Formula	Symmetry	System	Functional	Volume [Å³/atom]
ScCu7O12	Im-3	-	DFT-PBEsol	9.3
Zn2LiGaSe4	Amm2	-	DFT-r2SCAN	22.9
CrPt₁₂Zn₃	No. 123	-0.5% (001) biaxial strain	DFT-HSE06	14.7
CoCuNi	No. 107	-	MACE-MPA-0 (machine-learned potential)	11.3